Computed values

formula, system, theory, remark, result
"SiH2(NHtBu)2 adsorbed on Ru(0001), with a full layer of H in fcc hollows", "coverage 0.63 per nm², intact", r2SCAN+rVV10, "at best metastable, as a reacted form is lower in r2SCAN+rVV10", distortion energy of the surface on adsorption 1.75 eV; E(adsorbate in adsorbed geometry) − E(relaxed free adsorbate) 1.57 eV; interaction energy between the distorted adsorbate and distorted surface -4.25 eV; non-local van der Waals contribution to the adsorption energy -0.89 eV
gaseous SiEt2, name: diethylsilicon, r2SCAN-D4//ωB97X-D3(BJ), not checked against measurements, vertical ionization energy 7.73 eV; adiabatic ionisation energy 7.22 eV; electron affinity (vertical) 0.64 eV; anion vertical electron detachment energy (VEDE) 0.83 eV
gaseous AlMe(NEt2), name: (diethylamido)(methyl)aluminium, binary-encounter-Bethe (BEB) theory on Hartree-Fock orbitals with an ωB97M-V threshold, not checked against measurements, peak value of the total electron ionisation cross-section Q_ion 19.2 Å²; electron energy at the peak of the ionisation cross section 70 eV
face-centred cubic Ir(111) / H / face-centred cubic Ir(111) stack with H at 6.9 × 10¹⁴ cm⁻², "aligned leads with parallel close-packed rows, layers given bottom to top", DFT-PBEsol, the same calculation in r2SCAN missed its lab check; an idealized interface, work of separation at the weakest cut 4.42 J/m²
supported Cu_6 cluster on bare α-MoO3(010), unreacted with the surface, HSE06+D3(BJ)//r2SCAN+rVV10, the same calculation in r2SCAN+rVV10 missed its lab check; may include a change of the surface itself; the program warned about an electronic state, energy of the heaped or upright form less the flat-lying form -0.10 eV
gaseous AlF2Cl, -, r2SCAN+rVV10, -, "ΔE_dim per dimer, negative when the dimer is bound -2.20 eV"
amorphous HfO2 with 6.7 OH per nm², "tetrakis(ethylmethylamido)hafnium adsorbed on a full inhibitor layer of aniline (bound by aniline + OH* → C6H6N* + H2O; 4.2 per nm²), 1.19 nm² cell", rev-vdW-DF2//r2SCAN+rVV10, not checked against measurements; crowded by its periodic images; one patch of a glass that a learned potential made, "adsorption energy for molecular (undissociated) adsorption, negative if favorable -0.74 eV"
N dopant at the O site of amorphous Ga-Zn-O with cation ratio Ga:Zn = 1:2, "EF at CBM, vs. ½N2 and ½O2, original O-site coordination: 1 Ga (1.87 Å) + 3 Zn (1.99, 2.20, 2.21 Å)", DD-PBE0, "a learned potential made the glass; not checked against measurements, and a related check on crystals missed; a single hole may be bound too weakly; one site in one model", energy of formation for charge state 0 4.24 eV